First-principles data

r²SCAN run on UFe2Si2 [I4/mmm, tetragonal] finished: net magnetic moment = 0.30 μB per atom
HSE run on Sr2CuWO6 [C2/m] finished: net magnetic moment = 0.10 μB per atom
r²SCAN run on Pb4TiRuO8 [Cmmm, orthorhombic] finished: net magnetic moment = 0.14 μB per atom
LDA run on Mn2IrO4 [Imma, orthorhombic], Imma-ordered, unlike-pair fraction 46% (remark: not the ground state) finished: net magnetic moment = 1.26 μB per atom
HSE run on MnSb4Se7 [C2/m], spins parallel finished: net magnetic moment = 0.42 μB per atom
HSEsol run on Mn2Co3NiAu2N [Fmm2, orthorhombic], -2.25% (001) biaxial strain finished: net magnetic moment = 1.57 μB per atom
GGA-PBEsol run on Hf2FeSi [Cmcm, orthorhombic] finished: net magnetic moment = 0.09 μB per atom
r²SCAN run on VTl2F4 [I4/mmm, tetragonal], under biaxial strain of -3% in the (110) plane, other dimensions fixed finished: net magnetic moment = 0.43 μB per atom
GGA-PBEsol run on Sr4CoAg3 [R-3m, rhombohedral] (remark: not the ground state) finished: net magnetic moment = 0.05 μB per atom
PBEsol+U run on GdPtAl4Ge2 [R-3m, rhombohedral] finished: net magnetic moment = 0.89 μB per atom
SOGGA run on ZnMnAsO [P4/nmm, tetragonal], ↑↑↓↓ spin order finished: net magnetic moment = 0.00 μB per atom
MGGAC run on FeCo4Al5 [P4/mmm, tetragonal] finished: net magnetic moment = 0.09 μB per atom
GGA-PBEsol run on VMnIrRh [Pmmm], +4.5% biaxial strain in the (001) plane, other dimensions held (remark: doubtful) finished: net magnetic moment = 0.44 μB per atom
LDA run on 1T-Li2NiO2, spin spiral with a rotation angle of 120° finished: net magnetic moment = 0.00 μB per atom
PBEsol+U run on PrAgAl3 [I4mm, tetragonal], under biaxial strain of +1.5% in the (100) plane, other dimensions fixed finished: net magnetic moment = 0.41 μB per atom
LDA run on KFeO6I [P312], at 5 GPa finished: net magnetic moment = 0.22 μB per atom